Calculated properties

a free-standing (110) film of 5 cation layers cut from polar orthorhombic (Pmn21) HfO2, indexed on a 3.4 × 5.1 × 3.8 Å cell, at +3% biaxial strain, bare by one-shot HSE06 on r2SCAN+rVV10 orbitals and geometries (remark: not checked against measurements; the k-mesh can miss a band edge) → electron affinity from the bulk CBM, averaged over both surfaces 2.70 eV
PH₂(a) → PH(a) + H(a) on RhAl(110)-Al/Rh by r2SCAN+rVV10//rev-vdW-DF2 (remark: the same calculation in rev-vdW-DF2 missed its lab check) → energy barrier for the surface reaction from the adsorbed initial state 0.47 eV
gas-phase negative ion formation via e⁻ + TiCl(NH₂)₂ → Ti(NH₂)₂ + Cl⁻ by ωB97M-V//ωB97X-D3(BJ) (remark: not checked against measurements) → 0 K thermochemical limit for the reaction 1.44 eV
the aqueous cleavage of the Si-N bond of Si(NH2)2F-NHSiH3 (a cluster model of silicon nitride) by F⁻, no further explicit waters, etchant at 1 mol/L, associative path by PBE0-D3(BJ)/SMD//B3LYP-D4 (remark: this method missed its lab check; with so few waters the separated reactants lie too high, so the etchant seems too reactive) → relative Gibbs energy of the pre-reactive complex (25 °C, separated reactants as zero) -5.1 kJ/mol, relative Gibbs energy of TS1 (Si-F formation, 25 °C, separated reactants taken as zero) 17.9 kJ/mol, Gibbs free energy of the intermediate (adduct) relative to the separated reactants at 25 °C -49.9 kJ/mol, G_rel(TS2) at 25 °C (Si–N bond rupture, isolated reactants = 0) 71.6 kJ/mol, product-complex free energy at 25 °C, referenced to the free reactants 42.6 kJ/mol
gaseous Zr(OH)3⁺, singlet, cation of: trihydroxozirconium by ωB97X-D3(BJ) → ZPE 1.063 eV, lowest harmonic frequency 112 cm-1, highest harmonic vibrational frequency 3918 cm-1
amorphous AlF3, ligand transfer F* + HCl → Cl* + HF, which hands Cl to a top Al atom (originally bonded to 5 F), 1.39 nm² cell by transition-state theory on ωB97M-V//r2SCAN+rVV10 (remark: r2SCAN+rVV10 missed its lab check on barriers; a higher saddle may lie on the way; one site of one small amorphous model; the barrier may be largely the molecule's release from another site; the products lie above the transition state) → log10 of the rate per vacant site in s⁻¹ for barrier crossing from the gas phase, 1 Torr and 150 °C -0.7, log10 of the rate per vacant site in s⁻¹ for barrier crossing from the gas phase, 1 Torr and 250 °C -0.1, log10 of the rate per vacant site in s⁻¹ for barrier crossing from the gas phase, 1 Torr and 350 °C 0.3, log10 of the rate coefficient in s⁻¹ for crossing the activation barrier from the adsorbed state, 150 °C 1.2, log10 of the rate coefficient in s⁻¹ for crossing the activation barrier from the adsorbed state, 250 °C 3.5, log10 of the rate coefficient in s⁻¹ for crossing the activation barrier from the adsorbed state, 350 °C 5.0
alpha-Al2O3 (space group R-3c), Mg on Al's site next to interstitial H, charge -1, spin 1/2, about C3 symmetry, nucleus: O with 3 Al at 1.82 to 1.91 Å and 1 Mg at 1.99 Å, 2.1 Å from the atom with the most spin, mean of 3 alike by DD-PBE0 on HSE06 geometries (remark: this charge is never the stable one; the sign means little, as η is near 1) → ¹⁷O nuclear quadrupole coupling e²Qq/h 2.22 MHz
a-C:H with 36 at.% H (modeled as C₉₆H₅₄), one H2O molecule, site of lowest insertion energy in one supercell, nearest atom of the unperturbed glass 2.35 Å from its center, tightest contact H–H 1.95 Å, thermal motion neglected by r2SCAN+rVV10 (remark: the glass is a bond-switching model; for the intact gas, which may also react with the glass) → ω_harm of the guest (highest mode, fixed host) 3820 cm-1, rigid-host harmonic frequency ω of guest mode 2 (in descending order of frequency) 3710 cm-1, 3rd highest harmonic normal-mode frequency of the gas species with the glass network fixed 1600 cm-1, 4th highest harmonic frequency of the guest (host atoms fixed) 280 cm-1, 5th highest harmonic frequency of the guest (host atoms fixed) 250 cm-1, 6th highest harmonic frequency of the guest (host atoms fixed) 240 cm-1
bixbyite In2O3 (space group Ia-3), Cr on In's site, charge +1, spin 1, on the In site with 6 O at a mean 2.19 Å, about C2 symmetry, nucleus: In with 6 O at 2.12 to 2.32 Å, 3.37 Å from the atom with the most spin, mean of 2 alike by PBEsol on HSE06 geometries (remark: the isotropic part lacks core polarization) → Fermi contact hyperfine parameter a of ¹¹⁵In 41.6 MHz, anisotropic ¹¹⁵In hyperfine interaction constant b (A∥ = a + 2b) 1.17 MHz
Ru(CO)₄ adsorbed on H-precovered Ru(0001) with 3.9 H atoms per nm², supercell area of 1.02 nm² by rev-vdW-DF2 (remark: this method missed its lab check on clean surfaces; a ligand is bound by another atom than usual; an adsorbed state may be short-lived; the search may have missed a lower arrangement of the layer) → ΔE_ads (negative for stable adsorption) -4.12 eV
amorphous gallium-zinc oxide (5:1 Ga:Zn), O atom (bonded to 2 Ga and 1 Zn; 2.56 Å from the defect) at an O vacancy holding two H (charge 0; as two H on metals; the missing O was bonded to 2 Ga and 2 Zn; nearest metals Zn at 1.8 Å, Ga at 2.0 Å, Ga at 2.1 Å, Zn at 2.3 Å and Ga at 3.3 Å) by r2SCAN (remark: not checked against measurements; a learned potential made the glass; with the core hole its sign may differ) → initial-state chemical shift of the O 1s binding energy from its mean in the defect-free film -0.80 eV, ΔE_B(O 1s, initial state) with respect to the same site in the defect-free cell 0.09 eV
cubic SrTiO₃ (space group #221), Zn at the Ti position (Zn_Ti), at the chemical-potential limit giving the lowest formation energy, Δμ(Zn) = -2.18 eV, Δμ(Ti) = -8.87 eV (elemental references) by r2SCAN with HSE06 band edges + a polaron self-interaction correction (remark: not checked against measurements) → energy of formation for net charge -1 with the electron chemical potential at the VBM 3.27 eV
gaseous WOF2⁻, doublet, anion of: difluorooxotungsten by ωB97X-D3(BJ) → harmonic wave number ν̃ of vibration 1 of 6 in order of increasing energy 145 cm-1, harmonic wave number ν̃ of vibration 2 of 6 in order of increasing energy 174 cm-1, harmonic wave number ν̃ of vibration 3 of 6 in order of increasing energy 177 cm-1, harmonic wave number ν̃ of vibration 4 of 6 in order of increasing energy 568 cm-1, harmonic wave number ν̃ of vibration 5 of 6 in order of increasing energy 596 cm-1, harmonic wave number ν̃ of vibration 6 of 6 in order of increasing energy 1016 cm-1
gaseous CrO2I2, name: diiododioxochromium by PBE0-D3(BJ)//ωB97X-D3(BJ) (remark: not checked against measurements; the double hybrid and the other functionals disagree) → vertical ionisation energy (VIE) 9.59 eV, IP_ad (cation rearranges during geometry optimization) 9.58 eV, electron affinity (adiabatic) 4.01 eV
ionizing electron–FeCl(CO)₃ collision in the gas phase that yields the FeCl(CO)₂ cation, a neutral CO fragment and 2 free electrons by PBE0-D3(BJ)//ωB97X-D3(BJ) (remark: not checked against measurements; a ground state's spin is unsure) → 0 K thermochemical limit for the reaction 8.61 eV
dissociation of adsorbed CH₂N into adsorbed HCN and H on Mo(111) by rev-vdW-DF2 (remark: this method missed its lab check) → energy barrier for the surface reaction from the adsorbed initial state 0.49 eV